Calculated properties

formula & functional & remark & reaction energy (each species adsorbed separately) [eV] \\
\hline
MoHO$_{2}$Cl(ads) → MoO$_{2}$Cl(ads) + H(ads) on the Mo(110) surface & r2SCAN+rVV10//rev-vdW-DF2 & this method puts whole depositions too far uphill & -0.26 \\